Simulation summary

Q: What does r2SCAN give for the (111) surface of BaSr in Fd-3m (11.0 Å film)?
A: The calculated band gap is 0.0 eV.

Task: estimate the HISS result for MnCoPdAu6 in Cm.
Answer: calculated band gap 0.0 eV

In experiments on NiSi (Pnma), the band gap is 0 eV (metallic, no gap).
Task: estimate the r2SCAN result for NiSi in Pmmn.
Answer: calculated band gap 0.0 eV

Q: What does HSE06 give for the (11-20) surface of CuZnTe2 in P3m1 (4.1 Å film)?
A: The calculated band gap is 0.0 eV.

Q: What does r2SCAN give for the NiB4 (11-20) surface in #166 (7.2-Å-thick slab)?
A: The calculated band gap is 0.0 eV.

Task: estimate the r2SCAN result for Nb2NaKS6 in #8.
Answer: calculated band gap 0.2 eV

Task: estimate the HISS+SOC result for HfTlS2F in #11.
Answer: calculated band gap 2.6 eV

Q: What does r2SCAN+rVV10 give for the (010) surface of Fe3CoNi6 in P21/m (6.0 Å film)?
A: The calculated band gap is 0.0 eV.